Formula & System & Method & Remark & ΔE_vac (adsorbate-covered minus adsorbate-free surface) [eV] \\
\hline
a-SiO2 with OH coverage of 4.1 nm⁻² & adsorbed product of the step O-H* + O-NbF4* → (O)2NbF3* + HF (earlier: NbF5 monomer binds at O-H and loses F as HF), at a coverage of 0.69/nm² & r2SCAN on r2SCAN+rVV10 geometries & one small patch, and a learned potential made the glass; the surface is metastable, as it has a lower form; the product may have lower forms & 0.10 \\
hydroxylated monoclinic HfO2(-111), with 2.3 terminal OH, 2.3 bridging OH and 2.3 H2O per nm² & reacted XeF2 (split into Xe (with no bond to the surface) and 2 × F (on Hf)), coverage 0.76 per nm² & r2SCAN on r2SCAN+rVV10 geometries & other products may be lower & 0.07 \\